First-principles data

PtAg3Sn4 (space group P2/m) was studied in PBEsol, where its avg. NN distance at the Ag site (8 neighbors) equals 2.831 Å.
intermetallic Au3Ag5Sn8 (space group Pm) was studied in PBEsol, where its avg. NN distance at the Ag site (8 neighbors) equals 2.838 Å.